[r2SCAN with HSE06 band edges] rhombohedral YOF in R-3m, As on O's site (remark: this method missed its lab check): lowest stable charge = -1 e
[DD-RSH-CAM] ordered In₀.₅Al₀.₅P in P4̄m2, point defect Nb_In: lowest stable charge = -1 e
[DD-RSH-CAM] Si₂CN₄ in Aea2, point defect Pd_Si (remark: a charge may not be stable; the carriers may be the host's own): lowest stable charge = -4 e
[DD-RSH-CAM] Ga3AlP4 in P-43m, Li on Al's site, an ordered alloy (remark: a further charge may be stable): lowest stable charge = -2 e